Q: What does DFT (PBEsol) give for a sheet of Re3S5Se (on the lattice of W3S5Se)?
A: The mean nearest-neighbour distance is 2.378 angstrom, the thickness between the outermost atoms is 3.332 angstrom and the Re-site bond length averaged over the 6 nearest neighbours is 2.414 angstrom.